Computed values

Q: What does r²SCAN+rVV10 give for substitutional Sn on the Se site in ordered GeSe$_{0.75}$S$_{0.25}$ [P-1, No. 2] (atomically ordered alloy, substitution at the 2i Wyckoff site, 3 neighbouring Ge atoms, average site–Ge distance 2.57 Å)?
A: The distance from the Sn atom to its nearest neighbour, Ge (charge -1) is 2.68 Å, the displacement of the Sn atom from the lattice site (charge -1) is 0.14 Å, the distance from the Sn atom to its nearest neighbour, Ge (charge -2) is 2.68 Å and the displacement of the Sn atom from the lattice site (charge -2) is 0.11 Å.